First-principles data

Calculations on an orthorhombic (Pca2_1) Hf0.5Zr0.5O2(001) ferroelectric capacitor with W(110) electrodes at zero bias (8 cation planes thick, ordered alloy, bcc W strained to fit the film, abrupt single-domain model, polarization counted from cubic fluorite, with La in place of all the outermost cations and 1/2 O removed for each outermost cation at its top interface) with LDA on r2SCAN+rVV10 geometries (remark: not checked against measurements) yield a difference in average electron barrier height of the two interfaces (polarization up minus down) of -0.51 eV and an energy of the up-polarized state relative to the down-polarized state of -0.35 J m⁻². With TASK on r2SCAN+rVV10 geometries, we obtain for an orthorhombic (Pca2_1) Hf0.5Zr0.5O2(111) ferroelectric capacitor with Ru(0001) electrodes at zero bias (6 cation planes thick, ordered alloy, hcp Ru strained to fit the film, abrupt single-domain model, polarization counted from cubic fluorite, with 1/2 H added for each outermost cation at its top interface) (remark: not checked against measurements) a difference in average electron barrier height of the two interfaces (polarization up minus down) of -0.10 eV.